Calculated properties

bare NiSi(010), in the setting Pnma, whose b is the shortest axis, surface Ni atom (bonded to 4 Si, and to In of the adsorbate; level with the adsorbate-free surface's top heavy atom) beside reacted InCl3 (split into In (on Ni) and 3 × Cl (on Si)), coverage 0.89 per nm² by PBEsol ΔSCF on r2SCAN+rVV10 geometries (remark: its lab check passed, but had no case like this; the thin slab distorts; the surface is metastable, as it has a lower form; other products may be lower) => XPS chemical shift of Ni 2p3/2 from the substrate component -0.52 eV